According to r2SCAN, orthorhombic Sr3H5F (space group Cmcm) has a volume per atom of 15.7 Å^3/atom.

According to r2SCAN, tetragonal intermetallic Y4CuAg3 (space group P4/mmm) has a ħω_p (intraband, unscreened) of 4.74 eV, a minimum Drude plasma frequency over polarization directions of 4.49 eV, an energy of the lowest-lying plasmon of 11.56 eV, a plasmonic figure of merit −ε′/ε″ at 633 nm of 0.60, a solar-weighted absorptance of an optically thick sample of 38 % and a visible transmittance T_vis at a film thickness of 10 nm of 52 %.

At the r2SCAN level, monoclinic Ag2Zn3F8 (silver zinc fluoride) (space group C2/m) shows an avg. Bader vol. (Ag) of 19.9 Å3, an avg. Bader vol. (Zn) of 8.6 Å3 and an avg. Bader vol. (F) of 14.0 Å3.

At the r2SCAN level, tetragonal intermetallic CaNi2Al2 (space group P4/nmm) shows a width of the photon-energy range with hyperbolic dispersion of 0.00 eV and a mean imaginary dielectric constant ε₂ due to interband transitions at wavelengths of 800 to 2500 nm of 43.

According to r²SCAN+rVV10, orthorhombic ordered Cs0.25Rb0.75I (space group Cmmm) has a n(Cs 5p) per atom summed over filled states of 6.0, a mean energy of the filled cesium 5p states measured from the valence band edge of -6.79 eV, a n(Rb 4p) per atom summed over filled states of 6.0, a mean energy of the filled rubidium 4p states measured from the valence band edge of -9.41 eV, a n(I 5p) per atom summed over filled states of 5.8 and a mean energy of the filled iodine 5p states measured from the valence band edge of -0.42 eV.

At the r²SCAN+rVV10 level, trigonal BaMg2P2 (barium magnesium phosphide) (space group P-3m1) shows an electron mass m* in the basal (ab) plane of 0.31 m_e and a me*[001] of 1.5 m_e.

At the r2SCAN level, hexagonal intermetallic CaNi2Al3 (space group P6/mmm) shows a minimum Ni–Al interatomic distance of 2.48 Å and a minimum Ca–Ni interatomic distance of 2.81 Å.

According to r2SCAN, Pd7Au3In (space group P1) has a minimum Pd–Au interatomic distance of 2.78 Å and a minimum Pd–In interatomic distance of 2.79 Å.

According to r2SCAN, monoclinic NbCo2B (niobium cobalt boride) (space group P2_1/c) has a volume per atom of 10.8 Å^3/atom.

According to r²SCAN+rVV10, monoclinic Ni2CrTe3 (nickel chromium telluride) (space group P2_1/m) has an E_form of -0.24 eV/atom.

According to r2SCAN, CrPd2Ag (space group P4/mmm) has a minimum Cr–Pd interatomic distance of 2.77 Å and a minimum Pd–Ag interatomic distance of 2.77 Å.

At the r2SCAN level, monoclinic BaTi12S16 (barium titanium sulfide) (space group Cm) shows a resistivity–mean free path product along the worst axis of 41.2 ×10⁻¹⁶ Ω m².